Computed values

When Mg₂Al₂Te₄Se [No. 164] (-1% uniaxial deformation along [11̄00]) is calculated with vdW-DF2 (remark: without LO-TO splitting), the ω_max(Γ) is 370 1/cm.
We ran DFT-PBEsol on MnSnF₆ [No. 2] (remark: not the ground state; without LO-TO splitting) and found that its ω_max(Γ) is 540 1/cm.